According to r2SCAN+D3(BJ), HfLi2CaSrSe5 (space group Cm) has a calculated band gap of 0.96 eV.